{"compound": "monoclinic C₆H₅N₃OS", "space_group": "#4", "system": "at 2 GPa", "method": "ωB97X", "theoretical Eg^dir [eV]": 8.247}
{"compound": "triclinic C₆H₄ClNO₂", "space_group": "#2", "method": "HISS", "theoretical Eg^dir [eV]": 5.072}
{"compound": "tetragonal Ag₂Cl₂I₂Mg", "space_group": "#139", "system": "at 1.5 GPa", "method": "HSE06", "theoretical Eg^dir [eV]": 3.375}
{"compound": "monoclinic BiMgN₄SbZn", "space_group": "#7", "system": "+2% biaxial strain in the (001) plane, other dimensions held", "method": "HSE06", "theoretical Eg^dir [eV]": 2.301, "median energy of optical excitations [eV]": 5.327}
{"compound": "monoclinic C₁₆H₁₁BrO", "space_group": "#14", "system": "at 2 GPa", "method": "r²SCAN+D3(BJ)", "theoretical Eg^dir [eV]": 1.908}
{"compound": "orthorhombic CaGa₂Se₂Te₂", "space_group": "#66", "system": "+3.6% biaxial strain in the (001) plane", "method": "r2SCAN", "theoretical Eg^dir [eV]": 1.357}
{"compound": "Pt2Ge2TeSe", "space_group": "P21", "system": "+2% uniaxial strain along [010]", "method": "HSE06", "theoretical Eg^dir [eV]": 1.007, "E_strain [meV per atom]": 5.503, "σ_uniaxial (tensile > 0) [GPa]": 4.492}
{"compound": "monoclinic AlGaInSb₃", "space_group": "#8", "system": "+1.5% uniaxial strain along [001]", "method": "PBEsol", "theoretical Eg^dir [eV]": 0.207}